Calculated properties

According to r2SCAN+rVV10, one H2S molecule on a defect-free, unsupported hexagonal SiO2 bilayer membrane (at the penetration transition state) has a vertical distance from the center of mass (COM) to the sheet's midplane of 2.18 Å, an angle between the line from the molecule's S to the mean of its H and the normal that points away from the sheet of 99 degrees, a charge carried by the molecule according to Bader partitioning of 0.04 e, a shortest interatomic distance between the molecule's hydrogen and the sheet's oxygen of 2.07 Å, a shortest interatomic distance between the molecule's hydrogen and the sheet's silicon of 2.62 Å and a shortest interatomic distance between the molecule's sulfur and the sheet's silicon of 3.03 Å.
At the PBEsol (partly with r2SCAN force constants) + T-matrix and Boltzmann transport level, In on C's site in 4H-SiC (space group P63mc) (4H polytype, hexagonal (h) C site, charge +1, 2 unpaired electrons, no free-carrier scattering, 1e20 defects/cm³, averaged over directions) (remark: the same calculation in r2SCAN missed its lab check on dopants that give free carriers; the defect's scattering is probably a little low; leaves out scattering by the defect's spin or reorientation; from a small supercell, whose images affect the defect strongly; sensitive to a small gap between the defect's levels) shows a lattice thermal conductivity (LTC) at T = 200 K of 158 W/mK, a lattice thermal conductivity (LTC) at T = 400 K of 92.6 W/mK and a lattice thermal conductivity (LTC) at T = 600 K of 70.1 W/mK.
At the transition-state theory on r2SCAN+rVV10 level, the reaction P-O + H2O → P-OH + H-O of one molecule with one P-O bond in phosphosilicate glass with one P to eight Si (modelled as Si32P4O74) (at one 1.59 Å bond picked as typical, with the attacked P bonded to 4 O, and the leaving O to 2 P at an angle of 133° to the bond) (remark: not checked against measurements; the glass is a bond-switching model; the highest of 2 saddles; the H passes by way of another atom; a higher saddle may lie on the way; no tunnelling or back reaction) shows a log10(A/s⁻¹) at 25 °C (ZPE term included in A) of 13.3, a log10(k/s⁻¹) at 400 °C, with the molecule already next to the bond of -3.2, a log10(r/s⁻¹) for the per-bond rate r at 400 °C and an equilibrium gas pressure of 1 bar of -6.4, a log10(A/s⁻¹) at 400 °C (ZPE term included in A) of 12.2, a log10(k/s⁻¹) at 900 °C, with the molecule already next to the bond of 3.0 and a log10(r/s⁻¹) for the per-bond rate r at 900 °C and an equilibrium gas pressure of 1 bar of -1.6.
At the LAK on r2SCAN geometries level, an O atom (bonded to 2 In, 1 Ga and 1 Zn; 2.77 Å from the defect) at an O vacancy holding one H (charge -1; as H on metal; the missing O was bonded to 1 In and 2 Ga; nearest metals Zn at 1.7 Å, In at 1.8 Å, In at 2.3 Å, In at 2.4 Å and Ga at 3.5 Å) in a-InGaZnO (In:Ga:Zn = 4:1:1) (remark: such values missed their lab check; a learned potential made the glass; metals trap two of the electrons, and in HSE06 such forms are almost never as stable as charge +1) shows a ¹⁷O quadrupole coupling C_Q (eQV_zz/h) of 3.03 MHz.
According to rev-vdW-DF2, atomic F on the stepped Mo(321) surface (1.8 F/nm², most stable site) (remark: this method missed its lab check on pure metals) has an adsorption energy (F taken from gaseous HF minus ½ H2, negative if exothermic) of -1.96 eV.
According to RPBE-D3//r2SCAN+rVV10, SiMe3(NMe2) adsorbed on hydroxylated wurtzite ZnO(10-10), with 3.0 terminal OH, 3.0 bridging OH and 3.0 H2O per nm² (0.75 intact molecules per nm²) (remark: not checked against measurements) has a ΔE_ads (negative means binding) of -0.74 eV.
According to CCSD(T)//ωB97X-D3(BJ), the gas-phase dissociation AsCl2(NEtMe) → AsCl2 + NEtMe (remark: not checked against measurements) has a BDE(0 K) of 2.64 eV.
At the DFT (r2SCAN) level, an O atom (bonded to 1 In and 3 Zn; 3.12 Å from the defect) at an O vacancy holding one H (charge +1; as H on metal; the missing O was bonded to 1 In, 1 Ga and 2 Zn; nearest metals Zn at 1.9 Å, In at 2.0 Å, Ga at 2.9 Å, Zn at 3.5 Å and Zn at 3.6 Å) in a-InGaZnO (In:Ga:Zn = 5:1:6) (remark: not checked against measurements; a learned potential made the glass; includes a lasting rearrangement of the glass; without the cell's charged background, about 0.2 eV higher per unit of positive charge; with the core hole its sign may differ) shows an initial-state O 1s core-level binding energy shift relative to the O average in the defect-free film of -0.07 eV and an initial-state contribution to the O 1s binding energy shift, referenced to the same atom with no defect present of -0.04 eV.
At the r2SCAN+rVV10 level, the reaction [C4H9O]* + Ru(tmm)(CO)3 → [C4H9O]Ru(tmm)(CO)2* + CO (Ru(tmm)(CO)3 = tricarbonyl(trimethylenemethane)ruthenium) at a full inhibitor layer of butanal (bound by butanal + H* → C4H9O*; 3.0 per nm²) on m-ZrO2(-111) hydroxylated with 4.5 bridging OH nm⁻² (cell footprint 1.33 nm²) (remark: an unconfirmed saddle) shows a reacting Ru-O distance at the transition state of 2.71 Å and a reacting Ru-C distance at the transition state of 3.33 Å.
According to DFT (r2SCAN), an In atom (bonded to 5 O and 1 H; to 6 O without the defect; 1.86 Å from the defect) at interstitial H (charge -1; as H on metal; nearest metals In at 1.8 Å, In at 1.9 Å, In at 3.2 Å, In at 3.3 Å and In at 3.4 Å) in amorphous In2O3 (remark: such values missed their lab check, which had only other elements; a learned potential made the glass; usually not the lowest form at this charge; includes a lasting rearrangement of the glass) has a ¹¹⁵In quadrupolar coupling constant C_Q of 223 MHz and an EFG asymmetry parameter η of 0.31.
At the hybrid DFT (HSE06) level, S on O's site in alpha-Al2O3 (space group R-3c) (remark: the host's gap may be too narrow) shows a (+4/+2) level relative to the valence band maximum of 1.20 eV, a (+4/+2) level's depth below the conduction band minimum of 6.91 eV, a (+2/0) level relative to the valence band maximum of 1.80 eV and a (+2/0) level's depth below the conduction band minimum of 6.31 eV.
According to optB88-vdW//rev-vdW-DF2, the reaction SiH4* → SiH3* + H* on Si-terminated ZrSi2(021) (axes c < a < b) (remark: not checked against measurements) has a ΔE_rxn (species adsorbed separately) of -1.26 eV.